DFT results

Al$_{2}$CS (P$\bar{4}$m2), point defect P$_{\mathrm{C}}$, 1 in 8 / DFT (LDA) (remark: doubtful: it includes the strain energy of another functional's geometry) / substitution energy: -0.88 eV
ZrSSe (P3m1), point defect Cl$_{\mathrm{Se}}$ (site 5 of 5), 1 in 15 / DFT (LDA) (remark: doubtful: it includes the strain energy of another functional's geometry) / substitution energy: -1.03 eV
Sr$_{2}$Ir$_{3}$AuGa$_{4}$ (C222), point defect Ge$_{\mathrm{Ga}}$ (site 1 of 3), 1 in 12 / BEEF-vdW (remark: doubtful: it includes the strain energy of another functional's geometry) / substitution energy: 0.06 eV
MgPt$_{7}$Sb$_{2}$P$_{2}$ (C2/m), point defect Sn$_{\mathrm{Sb}}$, 1 in 8 / PET-OMat-S (machine-learned potential) / substitution energy: -0.07 eV
Pd$_{2}$AuBi (Fm$\bar{3}$m), point defect Si$_{\mathrm{Bi}}$, 1 in 8 / DFT-PBEsol (remark: doubtful) / substitution energy: -0.74 eV
GeSb3Se6 (P1), Bi substituting for Sb (site 2 of 3), 1 in 9 / vdW-DF2 (remark: doubtful: it includes the strain energy of another functional's geometry) / substitution energy: 0.49 eV
HfTaSe$_{2}$Te$_{2}$ (P2/m), point defect Lu$_{\mathrm{Hf}}$, 1 in 4 / DFT-r2SCAN (remark: doubtful: it includes the strain energy of another functional's geometry) / substitution energy: -0.85 eV
Ti$_{3}$Ta$_{2}$NbRu$_{6}$ (P4mm), point defect Zr$_{\mathrm{Ta}}$ (site 2 of 2), 1 in 4 / TM (remark: doubtful: it includes the strain energy of another functional's geometry) / substitution energy: -0.59 eV
Hg$_{4}$BiS$_{2}$Cl$_{5}$ (P2$_{1}$), point defect Cd$_{\mathrm{Hg}}$ (site 2 of 4), 1 in 8 / DFT-HSE06 (remark: doubtful: it includes the strain energy of another functional's geometry) / substitution energy: -0.95 eV
thortveitite-type scandium pyrosilicate, point defect Ta$_{\mathrm{Sc}}$, 1 in 6 / r2SCAN+rVV10 (remark: doubtful: it includes the strain energy of another functional's geometry) / substitution energy: 5.55 eV
4Hb-tantalum disulphide, point defect Nb$_{\mathrm{Ta}}$ (site 1 of 2), 1 in 12 / DFT-r2SCAN (remark: doubtful: it includes the strain energy of another functional's geometry) / substitution energy: 0.00 eV
GeSi$_{2}$C$_{3}$ (Cm), point defect Sb$_{\mathrm{Si}}$ (3-fold site), 1 in 12 / DFT-HSE06 (remark: doubtful: it includes the strain energy of another functional's geometry) / substitution energy: 3.77 eV